Within r²SCAN, a dilute solid solution of platinum in Mo3N2 (No. 166) is found to have a ΔH_sol(Pt on Mo site) of 0.49 eV, an E_sol(Pt_Mo) at the solubility limit of 1.19 eV and a relaxation volume of Pt on the Mo site of 1.0 Å^3.